Relaxed structures from a DFT study of Mn on Al's site in Al7BN8 (Cm)

They can include metastable forms and reference structures, such as a clean host or a free molecule. Learned potentials proposed many of the starting structures, and made any amorphous part.

A periodic cell (Al41B6MnN48, atomic moments summing to 3.7 μB), relaxed in r2SCAN with forces of up to 0.21 eV/Å left:
96
Lattice="9.7657 0 0.0055 4.8829 -9.1373 0.0027 -0.0177 0 -10.5579" pbc="T T T"
Al 5.003 -6.106 -10.542
N 12.893 -6.091 -10.537
N 8.01 -3.051 -10.539
Al 9.886 -3.035 -10.539
N 3.112 -0.003 -10.493
Mn 5.037 -0.002 -10.503
Al 9.733 -0.002 -10.546
N 5.485 -7.648 -9.634
Al 7.367 -7.631 -9.623
Al 12.242 -7.568 -9.641
N 10.356 -7.483 -9.599
Al 2.478 -4.606 -9.649
N 5.484 -4.569 -9.639
N 10.366 -4.571 -9.636
Al 7.361 -4.538 -9.646
N 5.472 -1.657 -9.604
Al 7.36 -1.574 -9.644
Al 2.483 -1.513 -9.626
N 10.367 -1.493 -9.63
Al 4.943 -7.606 -7.856
Al 4.946 -4.587 -7.861
Al 9.829 -4.554 -7.858
Al 9.825 -1.535 -7.852
N 7.905 -7.741 -7.785
Al 9.816 -7.614 -7.836
N 12.79 -7.489 -7.799
N 3.027 -4.695 -7.804
N 7.911 -4.449 -7.802
N 7.906 -1.656 -7.802
Al 4.934 -1.527 -7.839
N 3.024 -1.404 -7.788
N 5.533 -6.096 -6.994
Al 7.373 -6.091 -6.974
N 10.584 -6.08 -7.007
B 12.211 -6.089 -6.994
Al 2.49 -3.053 -6.976
N 5.7 -3.06 -7.01
B 7.328 -3.055 -6.996
N 10.416 -3.044 -6.99
N 0.813 -0.001 -7.017
B 2.444 -0.004 -6.993
N 5.533 -0.002 -7.005
Al 7.374 -0.003 -6.987
N 12.745 -6.092 -5.398
N 7.862 -3.052 -5.4
N 2.982 -0.004 -5.399
Al 4.878 -6.098 -5.277
N 8.017 -6.092 -5.252
Al 9.893 -6.083 -5.256
N 3.134 -3.05 -5.254
Al 5.011 -3.058 -5.258
Al 9.76 -3.044 -5.273
Al 0.13 -0.002 -5.259
Al 4.882 -0.002 -5.28
N 8.017 -0.003 -5.261
N 5.504 -7.593 -4.358
Al 7.385 -7.587 -4.364
N 10.38 -7.632 -4.372
Al 12.26 -7.648 -4.371
N 5.499 -4.603 -4.358
Al 7.379 -4.604 -4.365
Al 2.496 -4.54 -4.368
N 10.382 -4.538 -4.356
Al 2.501 -1.556 -4.366
N 5.497 -1.509 -4.374
Al 7.378 -1.495 -4.374
N 10.386 -1.547 -4.355
Al 4.971 -7.628 -2.581
Al 9.852 -7.602 -2.587
Al 4.961 -4.564 -2.585
Al 9.843 -4.577 -2.583
Al 4.969 -1.539 -2.589
Al 9.854 -1.513 -2.578
N 12.825 -7.739 -2.53
N 7.931 -7.496 -2.513
N 7.926 -4.698 -2.521
N 3.044 -4.447 -2.524
N 3.047 -1.649 -2.516
N 7.943 -1.405 -2.533
N 5.763 -0.001 -1.855
B 7.337 -0.003 -1.774
N 5.714 -6.095 -1.74
B 7.341 -6.094 -1.717
N 10.433 -6.086 -1.72
Al 12.274 -6.097 -1.705
B 2.457 -3.051 -1.719
N 5.55 -3.054 -1.722
Al 7.391 -3.047 -1.708
N 10.596 -3.045 -1.737
N 0.67 -0.002 -1.704
Al 2.517 -0.004 -1.698
N 7.862 -6.09 -0.122
N 2.979 -3.054 -0.125
N 7.831 -0.003 -0.111
Al 9.756 -6.054 -0.011
Al 4.872 -3.088 -0.014

A periodic cell (Al41B6MnN48, charge -2, atomic moments summing to 3.9 μB), relaxed in r2SCAN with forces of up to 0.31 eV/Å left:
96
Lattice="9.7657 0 0.0055 4.8829 -9.1373 0.0027 -0.0177 0 -10.5579" pbc="T T T"
Al 4.981 -6.088 -10.538
N 12.878 -6.099 -10.533
Al 9.867 -3.051 -10.534
N 7.998 -3.044 -10.538
N 2.892 -0.003 -10.46
Al 12.233 -7.611 -9.664
Al 2.474 -4.613 -9.654
Al 7.356 -4.529 -9.653
Al 7.352 -1.532 -9.667
N 5.465 -7.609 -9.616
Al 7.34 -7.626 -9.619
N 10.383 -7.53 -9.597
N 5.477 -4.551 -9.637
N 10.36 -4.589 -9.634
N 5.503 -1.609 -9.602
Al 2.459 -1.518 -9.621
N 10.349 -1.53 -9.611
Al 4.929 -7.598 -7.855
Al 9.827 -7.635 -7.867
Al 4.943 -4.574 -7.863
Al 9.826 -4.567 -7.86
Al 4.946 -1.506 -7.872
Al 9.812 -1.543 -7.85
N 7.904 -7.736 -7.774
N 12.786 -7.495 -7.785
N 3.023 -4.699 -7.803
N 7.907 -4.446 -7.802
N 7.903 -1.649 -7.787
N 3.023 -1.408 -7.776
N 5.526 -6.085 -6.99
Al 7.37 -6.088 -6.977
N 10.576 -6.09 -6.999
B 12.202 -6.108 -6.993
Al 2.487 -3.056 -6.98
N 10.41 -3.056 -6.986
N 5.694 -3.049 -7.002
B 7.32 -3.037 -6.996
N 0.805 -0.001 -7.019
B 2.445 -0.003 -6.993
N 5.527 -0.002 -6.981
Al 7.365 -0.003 -6.969
N 12.738 -6.1 -5.39
N 7.854 -3.045 -5.394
N 2.979 -0.004 -5.39
Al 4.87 -6.092 -5.273
N 8.014 -6.074 -5.26
N 3.132 -3.069 -5.263
Al 9.752 -3.049 -5.269
Al 0.126 -0.002 -5.256
Al 4.878 -0.003 -5.26
Al 9.89 -6.099 -5.243
Al 5.007 -3.044 -5.247
N 8.011 -0.003 -5.242
N 5.511 -7.586 -4.382
Al 7.386 -7.569 -4.367
N 5.491 -4.596 -4.352
Al 7.372 -4.595 -4.356
Al 2.489 -4.548 -4.359
N 10.374 -4.544 -4.351
Al 2.503 -1.574 -4.37
N 10.395 -1.554 -4.38
Al 12.253 -7.653 -4.334
N 10.366 -7.637 -4.345
N 5.484 -1.506 -4.348
Al 7.372 -1.491 -4.336
Al 5.033 -7.616 -2.583
Al 9.829 -4.611 -2.569
Al 4.947 -4.531 -2.571
Al 9.916 -1.526 -2.581
Al 9.805 -7.707 -2.525
N 12.912 -7.71 -2.54
N 7.861 -7.392 -2.538
N 7.917 -4.665 -2.522
N 3.035 -4.479 -2.525
N 2.977 -1.755 -2.541
Al 4.924 -1.436 -2.528
N 8.032 -1.438 -2.544
N 6.001 -0.001 -1.904
B 12.36 -9.136 -1.74
N 5.701 -6.057 -1.73
B 7.322 -6.074 -1.732
N 10.425 -6.128 -1.724
Al 12.273 -6.126 -1.707
B 2.438 -3.069 -1.738
N 10.584 -3.083 -1.726
N 5.541 -3.014 -1.727
Al 7.389 -3.017 -1.71
N 0.723 -0.002 -1.745
Al 2.619 -0.004 -1.707
Mn 4.892 -0.001 -0.232
N 7.864 -6.079 -0.112
N 2.983 -3.064 -0.111
N 7.96 -0.003 -0.116
Al 9.767 -6.11 0.003
Al 4.885 -3.03 0.001
Al 0.088 -0.001 -0.007

A periodic cell (Al41B6MnN48, charge -4, atomic moments summing to 3.9 μB), relaxed in r2SCAN with forces of up to 0.33 eV/Å left:
96
Lattice="9.7657 0 0.0055 4.8829 -9.1373 0.0027 -0.0177 0 -10.5579" pbc="T T T"
Al 4.987 -9.131 -10.544
Al 5.018 -6.09 -10.543
Al 9.698 -6.124 -10.502
N 12.899 -6.107 -10.524
N 7.994 -3.091 -10.509
Al 9.861 -3.068 -10.52
Al 4.894 -3.049 -10.542
N 7.764 -9.089 -10.416
N 5.486 -7.603 -9.612
N 10.409 -7.57 -9.606
Al 12.253 -7.625 -9.648
Al 7.431 -4.679 -9.57
Al 2.488 -4.619 -9.64
N 5.505 -4.561 -9.633
N 10.387 -4.587 -9.637
N 5.5 -1.611 -9.596
Al 7.356 -1.554 -9.65
Al 2.466 -1.5 -9.606
N 10.35 -1.54 -9.608
Al 7.412 -7.501 -9.53
Al 9.731 -7.578 -7.89
Al 4.99 -4.568 -7.854
Al 9.723 -4.646 -7.885
Al 4.93 -1.487 -7.863
Al 4.974 -7.614 -7.846
N 12.816 -7.485 -7.772
N 3.054 -4.718 -7.793
N 7.892 -1.576 -7.781
Al 9.794 -1.574 -7.843
N 3.015 -1.488 -7.767
N 7.848 -7.963 -7.659
N 7.845 -4.222 -7.695
Al 7.462 -6.095 -7.186
N 10.393 -9.105 -6.981
Al 12.232 -9.1 -6.965
N 5.571 -6.091 -7.004
N 10.625 -6.099 -6.98
B 12.226 -6.108 -6.998
Al 2.469 -3.107 -6.976
N 10.389 -3.106 -6.995
N 5.663 -3.003 -6.978
B 7.31 -2.968 -6.973
N 0.774 -0.059 -6.994
B 2.435 -0.088 -6.962
N 12.767 -6.105 -5.371
N 7.848 -2.995 -5.352
Al 4.902 -6.096 -5.299
N 8.019 -6.08 -5.343
Al 9.888 -6.105 -5.257
Al 9.743 -3.065 -5.273
N 2.975 -0.064 -5.342
Al 0.104 -0.025 -5.251
Al 4.871 -0.003 -5.261
N 3.114 -3.081 -5.245
Al 4.989 -3.035 -5.239
N 7.989 -0.001 -5.224
N 5.508 -7.601 -4.403
Al 7.386 -7.578 -4.438
Al 2.493 -4.567 -4.351
N 5.494 -4.595 -4.367
Al 7.379 -4.596 -4.423
N 10.38 -1.572 -4.362
N 10.37 -7.638 -4.336
Al 12.257 -7.646 -4.323
N 10.381 -4.558 -4.344
Al 2.488 -1.594 -4.339
N 5.471 -1.501 -4.323
Al 7.361 -1.485 -4.301
Al 5.036 -7.623 -2.6
N 7.859 -7.413 -2.619
N 7.921 -4.652 -2.598
Al 9.825 -4.62 -2.564
Al 4.953 -4.541 -2.583
Al 9.913 -1.531 -2.563
Al 9.803 -7.699 -2.513
N 12.913 -7.716 -2.53
N 3.04 -4.485 -2.519
N 2.977 -1.757 -2.517
Al 4.923 -1.444 -2.5
N 8.028 -1.439 -2.508
N 6.003 -0.005 -1.892
N 5.686 -6.068 -1.77
B 7.337 -6.089 -1.801
Al 7.509 -9.111 -1.678
N 10.426 -6.128 -1.701
Al 12.274 -6.131 -1.687
B 2.448 -3.065 -1.713
Al 7.401 -3.057 -1.692
N 10.587 -3.086 -1.716
N 5.55 -3.029 -1.724
N 0.729 -0.001 -1.742
B 7.486 -0.016 -1.724
N 7.844 -6.085 -0.327
Mn 4.876 -0.002 -0.232
N 2.999 -3.06 -0.106
N 7.982 -0.018 -0.11

A periodic cell (Al41B6MnN48, charge -3, atomic moments summing to 4.3 μB), relaxed in r2SCAN with forces of up to 0.41 eV/Å left:
96
Lattice="9.7657 0 0.0055 4.8829 -9.1373 0.0027 -0.0177 0 -10.5579" pbc="T T T"
Al 4.97 -6.079 -10.538
N 12.866 -6.106 -10.527
Al 9.853 -3.062 -10.534
N 7.985 -3.036 -10.531
N 2.892 -0.002 -10.503
Al 7.344 -7.621 -9.65
Al 12.234 -7.618 -9.658
Al 2.461 -1.521 -9.653
Al 7.351 -1.525 -9.662
N 5.466 -7.605 -9.627
N 10.385 -7.533 -9.592
Al 2.467 -4.621 -9.643
N 10.353 -4.596 -9.627
N 5.47 -4.545 -9.63
Al 7.349 -4.521 -9.641
N 5.503 -1.606 -9.596
N 10.347 -1.535 -9.624
Al 4.932 -7.6 -7.863
Al 9.827 -7.639 -7.862
Al 4.941 -4.573 -7.857
Al 9.825 -4.569 -7.854
Al 4.945 -1.502 -7.866
Al 9.814 -1.541 -7.86
N 7.905 -7.728 -7.808
N 12.789 -7.496 -7.781
N 3.022 -4.702 -7.793
N 7.906 -4.444 -7.791
N 7.904 -1.649 -7.786
N 3.023 -1.416 -7.812
N 5.531 -6.088 -6.993
Al 7.375 -6.102 -6.972
N 10.579 -6.088 -6.996
B 12.21 -6.102 -6.982
N 5.696 -3.052 -7
N 10.413 -3.052 -6.99
Al 2.492 -3.042 -6.975
B 7.327 -3.043 -6.985
N 0.795 -0.001 -7.04
B 2.448 -0.003 -7.025
N 5.523 -0.002 -6.961
Al 7.361 -0.004 -6.96
N 2.96 -0.003 -5.499
N 12.75 -6.096 -5.39
N 7.868 -3.049 -5.395
Al 4.885 -6.099 -5.268
N 3.134 -3.05 -5.253
Al 9.768 -3.043 -5.265
Al 0.146 -0.002 -5.259
N 8.016 -6.093 -5.25
Al 9.891 -6.095 -5.241
Al 5.009 -3.046 -5.244
Al 4.848 -0.002 -5.216
N 8.025 -0.003 -5.241
N 5.531 -7.59 -4.382
N 10.388 -7.618 -4.356
N 5.49 -4.598 -4.35
Al 7.373 -4.603 -4.351
Al 2.491 -4.54 -4.353
N 10.414 -1.551 -4.38
N 5.506 -1.523 -4.358
Al 12.262 -7.652 -4.33
Al 7.428 -7.624 -4.324
N 10.374 -4.543 -4.346
Al 2.545 -1.518 -4.327
Al 7.381 -1.493 -4.333
Al 9.749 -7.763 -2.552
Al 5.054 -7.606 -2.582
Al 9.813 -4.627 -2.562
Al 4.931 -4.514 -2.566
Al 9.938 -1.535 -2.58
Al 4.867 -1.38 -2.555
N 12.928 -7.715 -2.538
N 7.826 -7.283 -2.479
N 7.904 -4.628 -2.519
N 3.024 -4.517 -2.52
N 2.943 -1.861 -2.483
N 8.047 -1.432 -2.543
N 6.021 -0.004 -1.893
N 0.74 -0.002 -1.759
Al 2.656 -0.003 -1.792
N 10.408 -6.155 -1.732
Al 12.257 -6.153 -1.708
N 5.68 -6.027 -1.719
B 7.308 -6.028 -1.725
B 2.425 -3.115 -1.728
N 10.564 -3.113 -1.715
N 5.525 -2.986 -1.734
Al 7.373 -2.991 -1.712
B 7.492 0 -1.75
Mn 4.899 0 -0.227
N 7.859 -6.051 -0.09
N 2.976 -3.091 -0.092
N 7.975 -0.002 -0.107
Al 9.76 -6.118 -0.003
Al 4.877 -3.023 -0.006
Al 0.105 -0.001 -0.023

A periodic cell (Al41B6MnN48, charge -1, atomic moments summing to 4.5 μB), relaxed in r2SCAN with forces of up to 0.17 eV/Å left:
96
Lattice="9.7657 0 0.0055 4.8829 -9.1373 0.0027 -0.0177 0 -10.5579" pbc="T T T"
Al 4.994 -6.102 -10.539
Al 9.755 -6.085 -10.547
N 12.892 -6.093 -10.541
Al 4.871 -3.058 -10.55
N 8.01 -3.051 -10.544
Al 9.877 -3.039 -10.535
N 2.94 -0.003 -10.518
Al 2.48 -4.61 -9.654
Al 7.363 -4.534 -9.651
Al 7.356 -1.556 -9.651
N 5.461 -7.632 -9.623
Al 7.343 -7.643 -9.634
Al 12.24 -7.588 -9.648
N 10.401 -7.469 -9.563
N 5.486 -4.572 -9.638
N 10.369 -4.57 -9.635
N 5.518 -1.672 -9.566
Al 2.461 -1.5 -9.636
N 10.344 -1.508 -9.62
Al 4.94 -7.603 -7.852
Al 4.952 -4.583 -7.862
Al 9.836 -4.559 -7.86
N 7.909 -7.743 -7.787
Al 9.834 -7.619 -7.847
N 12.799 -7.491 -7.785
N 3.032 -4.694 -7.806
N 7.916 -4.451 -7.804
N 7.915 -1.654 -7.788
Al 4.952 -1.522 -7.849
Al 9.822 -1.539 -7.848
N 3.028 -1.402 -7.79
N 5.539 -6.092 -6.99
Al 7.379 -6.094 -6.979
N 10.587 -6.076 -6.995
B 12.213 -6.095 -6.993
N 5.704 -3.064 -6.997
Al 2.496 -3.05 -6.981
B 7.33 -3.049 -6.996
N 10.422 -3.049 -6.987
N 0.817 -0.001 -7.017
B 2.451 -0.004 -7.002
N 5.536 -0.002 -6.988
Al 7.375 -0.003 -6.983
N 12.749 -6.09 -5.393
N 7.865 -3.054 -5.396
N 2.983 -0.004 -5.395
Al 4.88 -6.096 -5.277
N 8.016 -6.089 -5.252
Al 9.892 -6.081 -5.254
N 3.134 -3.054 -5.255
Al 5.01 -3.06 -5.255
Al 9.762 -3.046 -5.273
Al 0.13 -0.002 -5.261
Al 4.883 -0.002 -5.275
N 8.017 -0.003 -5.253
N 5.51 -7.591 -4.366
Al 7.39 -7.586 -4.364
N 10.377 -7.627 -4.373
Al 12.257 -7.645 -4.368
N 5.499 -4.604 -4.351
Al 7.38 -4.603 -4.36
Al 2.497 -4.541 -4.363
Al 2.506 -1.557 -4.366
N 5.495 -1.514 -4.375
Al 7.375 -1.498 -4.37
N 10.392 -1.55 -4.363
N 10.382 -4.538 -4.349
Al 4.963 -7.623 -2.59
Al 9.855 -7.61 -2.579
Al 4.959 -4.562 -2.575
Al 9.842 -4.578 -2.572
Al 4.973 -1.531 -2.581
Al 9.848 -1.518 -2.587
N 12.829 -7.721 -2.541
N 7.929 -7.496 -2.52
N 7.927 -4.698 -2.519
N 3.045 -4.446 -2.522
N 3.046 -1.648 -2.522
N 7.949 -1.423 -2.544
N 5.798 -0.001 -1.899
B 7.348 -0.004 -1.771
N 5.715 -6.097 -1.738
B 7.345 -6.1 -1.709
N 10.431 -6.087 -1.716
Al 12.272 -6.098 -1.703
N 5.548 -3.054 -1.718
B 2.461 -3.044 -1.711
Al 7.388 -3.046 -1.706
N 10.598 -3.043 -1.734
N 0.643 -0.001 -1.74
Al 2.483 -0.003 -1.699
N 7.868 -6.091 -0.121
N 2.985 -3.053 -0.123
N 7.88 -0.003 -0.128
Al 0.014 -0.002 -0.003
Mn 4.982 -0.002 -0.022

A periodic cell (Al41B6MnN48, charge +1, atomic moments summing to 2.8 μB), relaxed in r2SCAN with forces of up to 0.17 eV/Å left:
96
Lattice="9.7657 0 0.0055 4.8829 -9.1373 0.0027 -0.0177 0 -10.5579" pbc="T T T"
Al 5.01 -6.103 -10.54
N 12.896 -6.093 -10.536
N 8.01 -3.053 -10.534
Al 9.891 -3.044 -10.536
N 3.202 -0.014 -10.527
Mn 5.089 -0.021 -10.521
Al 9.746 -0.008 -10.547
N 10.366 -7.54 -9.658
N 5.5 -7.655 -9.642
Al 7.38 -7.631 -9.634
Al 12.273 -7.571 -9.642
Al 2.479 -4.61 -9.643
N 5.486 -4.561 -9.633
N 10.365 -4.592 -9.634
Al 7.364 -4.539 -9.638
N 5.465 -1.62 -9.617
Al 7.386 -1.58 -9.631
Al 2.499 -1.52 -9.632
N 10.384 -1.495 -9.636
Al 4.953 -7.611 -7.857
Al 4.945 -4.589 -7.854
Al 9.825 -4.555 -7.855
Al 9.836 -1.535 -7.853
N 7.913 -7.743 -7.803
Al 9.817 -7.627 -7.838
N 12.793 -7.494 -7.806
N 3.027 -4.701 -7.801
N 7.91 -4.444 -7.797
N 7.912 -1.653 -7.801
Al 4.929 -1.53 -7.821
N 3.028 -1.407 -7.797
N 5.534 -6.1 -6.995
Al 7.374 -6.091 -6.978
N 10.584 -6.095 -7.026
B 12.216 -6.089 -6.997
Al 2.489 -3.057 -6.977
N 5.7 -3.054 -7.01
B 7.33 -3.057 -6.992
N 10.416 -3.047 -6.991
N 0.818 -0.002 -7.017
B 2.442 -0.007 -6.993
N 5.536 -0.005 -7.003
Al 7.38 -0.004 -6.982
N 12.739 -6.094 -5.399
N 7.857 -3.046 -5.397
N 2.976 -0.002 -5.405
Al 9.758 -9.135 -5.275
Al 4.874 -6.096 -5.279
N 8.018 -6.094 -5.256
Al 9.895 -6.09 -5.261
Al 5.011 -3.051 -5.25
N 3.136 -3.046 -5.257
Al 9.756 -3.044 -5.276
Al 0.125 0 -5.261
N 8.015 0 -5.258
N 5.492 -7.592 -4.354
Al 7.371 -7.583 -4.375
N 10.379 -7.639 -4.356
Al 12.262 -7.648 -4.367
N 5.494 -4.599 -4.358
Al 7.375 -4.604 -4.37
Al 2.493 -4.537 -4.373
N 10.379 -4.542 -4.364
Al 2.488 -1.558 -4.376
N 5.495 -1.492 -4.351
Al 7.378 -1.489 -4.369
N 10.373 -1.546 -4.351
Al 4.968 -7.624 -2.577
Al 9.819 -7.564 -2.593
Al 4.956 -4.56 -2.586
Al 9.838 -4.569 -2.591
Al 4.936 -1.558 -2.587
Al 9.847 -1.508 -2.574
N 12.81 -7.752 -2.51
N 7.917 -7.488 -2.521
N 7.919 -4.694 -2.522
N 3.038 -4.443 -2.524
N 3.034 -1.65 -2.522
N 7.918 -1.381 -2.512
N 10.595 -9.108 -1.758
N 5.559 -9.136 -1.698
B 12.259 -9.13 -1.733
N 5.708 -6.087 -1.739
B 7.33 -6.084 -1.725
N 10.431 -6.077 -1.724
Al 12.271 -6.089 -1.703
B 2.448 -3.056 -1.725
N 5.544 -3.046 -1.712
Al 7.386 -3.047 -1.701
N 10.588 -3.044 -1.737
Al 2.517 -0.002 -1.723
N 7.862 -6.093 -0.124
N 2.976 -3.059 -0.124
N 7.835 -0.009 -0.111
Al 9.748 -6.051 -0.028
Al 4.86 -3.099 -0.012

A periodic cell (Al41B6MnN48, charge +3, atomic moments summing to 1.1 μB), relaxed in r2SCAN with forces of up to 0.11 eV/Å left:
96
Lattice="9.7657 0 0.0055 4.8829 -9.1373 0.0027 -0.0177 0 -10.5579" pbc="T T T"
Al 5.004 -6.077 -10.531
N 12.889 -6.1 -10.535
Al 9.887 -3.064 -10.529
N 8.006 -3.043 -10.537
Al 0.07 -0.001 -10.535
N 3.131 -0.003 -10.482
Mn 4.933 -0.001 -10.532
N 10.345 -7.67 -9.681
Al 12.327 -7.601 -9.666
N 5.464 -1.472 -9.685
Al 7.442 -1.542 -9.669
N 5.496 -7.629 -9.63
Al 7.352 -7.585 -9.595
Al 2.481 -4.624 -9.631
N 10.364 -4.624 -9.629
N 5.482 -4.517 -9.633
Al 7.364 -4.519 -9.627
Al 2.469 -1.558 -9.598
N 10.377 -1.51 -9.628
Al 4.937 -4.581 -7.851
N 7.914 -7.731 -7.794
Al 4.949 -7.604 -7.844
Al 9.805 -7.635 -7.801
N 12.785 -7.51 -7.825
N 3.022 -4.715 -7.797
Al 9.819 -4.56 -7.847
N 7.906 -4.43 -7.794
N 7.901 -1.636 -7.827
Al 4.922 -1.506 -7.805
Al 9.832 -1.537 -7.841
N 3.032 -1.413 -7.796
N 5.535 -6.089 -6.997
Al 7.374 -6.074 -6.97
N 10.585 -6.105 -7.033
B 12.211 -6.09 -7.003
Al 2.489 -3.07 -6.974
B 7.328 -3.055 -7.006
N 10.416 -3.052 -6.994
N 5.701 -3.035 -7.037
N 0.821 -0.001 -7.02
B 2.437 -0.004 -6.989
N 5.535 -0.002 -6.984
Al 7.376 -0.004 -6.982
N 12.733 -6.107 -5.396
N 7.85 -3.038 -5.399
N 2.974 -0.004 -5.409
Al 4.867 -6.087 -5.285
N 8.03 -6.09 -5.254
Al 9.907 -6.091 -5.261
N 3.147 -3.052 -5.258
Al 5.023 -3.05 -5.264
Al 9.75 -3.055 -5.282
Al 0.125 -0.001 -5.265
Al 4.874 -0.002 -5.262
N 8.019 -0.004 -5.261
Al 12.27 -7.663 -4.368
N 5.491 -7.587 -4.366
Al 7.362 -7.579 -4.407
N 5.499 -4.596 -4.363
Al 7.379 -4.601 -4.372
Al 2.497 -4.542 -4.376
N 10.382 -4.545 -4.36
Al 2.476 -1.565 -4.411
N 10.371 -1.553 -4.365
Al 7.386 -1.481 -4.37
N 10.385 -7.648 -4.331
N 5.5 -1.492 -4.333
Al 5.048 -7.605 -2.584
Al 9.742 -7.509 -2.622
Al 4.961 -4.563 -2.596
Al 9.843 -4.578 -2.592
Al 4.855 -1.633 -2.625
Al 9.931 -1.536 -2.582
N 12.859 -7.797 -2.489
N 7.867 -7.464 -2.526
N 7.923 -4.688 -2.514
N 3.042 -4.457 -2.518
N 2.979 -1.683 -2.53
N 7.976 -1.347 -2.491
N 5.711 -6.067 -1.725
B 7.319 -6.051 -1.716
N 10.437 -6.101 -1.72
Al 12.28 -6.105 -1.698
B 2.435 -3.091 -1.723
N 10.591 -3.073 -1.723
N 5.553 -3.039 -1.721
Al 7.396 -3.038 -1.701
N 0.702 -0.001 -1.704
Al 2.535 -0.004 -1.738
B 7.872 -0.002 -1.736
N 5.206 -0.004 -1.642
N 7.938 -0.003 -0.18
N 7.863 -6.085 -0.111
N 2.978 -3.057 -0.114
Al 9.739 -6.054 -0.035
Al 4.854 -3.086 -0.036

A periodic cell (Al41B6MnN48, charge +2, atomic moments summing to 1.9 μB), relaxed in r2SCAN with forces of up to 0.26 eV/Å left:
96
Lattice="9.7657 0 0.0055 4.8829 -9.1373 0.0027 -0.0177 0 -10.5579" pbc="T T T"
N 8.015 -9.085 -10.505
Al 9.958 -9.136 -10.533
Al 9.835 -6.113 -10.494
N 12.973 -6.113 -10.545
N 8.025 -3.085 -10.542
Al 9.908 -3.071 -10.533
N 7.941 -6.137 -10.305
Al 7.384 -1.571 -9.654
N 5.601 -7.648 -9.639
Mn 7.451 -7.615 -9.565
N 10.456 -7.616 -9.63
Al 12.319 -7.602 -9.647
Al 2.534 -4.619 -9.648
N 10.419 -4.6 -9.62
N 5.51 -4.547 -9.642
N 5.487 -1.556 -9.642
Al 2.481 -1.514 -9.62
N 10.381 -1.511 -9.63
Al 7.373 -4.489 -9.545
N 7.977 -7.664 -7.865
Al 9.927 -7.618 -7.867
Al 4.957 -4.592 -7.859
Al 9.817 -1.581 -7.858
Al 4.971 -1.526 -7.853
Al 5 -7.637 -7.822
N 12.857 -7.525 -7.808
N 3.054 -4.723 -7.799
Al 9.86 -4.564 -7.847
N 7.938 -4.391 -7.754
N 7.915 -1.661 -7.808
N 3.031 -1.431 -7.773
N 5.565 -6.105 -7.006
N 10.618 -6.097 -7.015
B 12.249 -6.091 -6.99
Al 7.392 -6.034 -7.003
Al 2.504 -3.102 -6.963
N 5.707 -3.056 -7.018
N 10.437 -3.063 -6.98
B 7.35 -3.041 -6.988
N 0.84 -0.068 -7.002
N 5.545 -0.005 -7.003
Al 7.393 -0.02 -6.989
B 2.385 -0.268 -6.888
N 12.75 -6.112 -5.402
N 7.87 -3.042 -5.397
N 2.978 -0.067 -5.43
Al 4.878 -6.109 -5.294
N 8.029 -6.119 -5.294
Al 9.907 -6.109 -5.266
Al 5.01 -3.058 -5.265
Al 9.768 -3.062 -5.267
Al 4.893 -0.027 -5.287
N 8.01 -0.02 -5.258
N 3.136 -3.071 -5.241
Al 0.105 -0.039 -5.247
Al 7.363 -7.625 -4.464
N 10.367 -7.659 -4.363
Al 12.25 -7.666 -4.379
N 5.494 -7.617 -4.387
Al 2.49 -4.563 -4.368
N 5.501 -4.612 -4.381
Al 7.376 -4.603 -4.442
N 10.375 -4.569 -4.352
N 5.492 -1.515 -4.357
Al 7.371 -1.505 -4.363
Al 2.493 -1.601 -4.337
N 10.384 -1.57 -4.341
Al 4.929 -7.665 -2.619
Al 9.853 -7.605 -2.588
N 7.9 -7.465 -2.591
N 7.902 -4.761 -2.573
Al 9.853 -4.608 -2.577
Al 4.935 -4.541 -2.616
Al 4.966 -1.544 -2.58
Al 9.838 -1.534 -2.571
N 12.794 -7.76 -2.529
N 3.032 -4.455 -2.518
N 3.046 -1.638 -2.494
N 7.922 -1.422 -2.517
B 7.234 -6.11 -2.185
N 5.745 -6.108 -1.829
Al 7.373 -9.115 -1.724
N 10.417 -6.109 -1.683
Al 12.275 -6.111 -1.695
B 2.455 -3.059 -1.711
N 5.548 -3.065 -1.725
Al 7.381 -3.079 -1.706
N 10.589 -3.065 -1.733
N 0.666 -0.004 -1.728
N 5.706 -0.006 -1.743
B 7.356 -0.017 -1.734
N 2.999 -3.039 -0.118
N 7.905 -0.019 -0.126
Al 5.108 -6.077 -0.025
Al 4.897 -3.052 -0.008
Al 0.03 -0.04 -0.019
